compound & symmetry & case & method & remark & top zone-centre optical mode [cm-1] \\
\hline
rhombohedral KLiO & R3m & - & DFT (PBEsol) & without LO-TO splitting & 470 \\
In4BiSb2Se & I-42m & +2% biaxial strain in the (100) plane & DFT (PBEsol) & without LO-TO splitting & 164 \\
VCo3Al2 & P4/mmm & -2.4% uniaxial strain along [001] & r2SCAN meta-GGA & without LO-TO splitting & 379 \\
cubic Ca3GaN & Pm-3m & - & rev-vdW-DF2 & without LO-TO splitting & 306 \\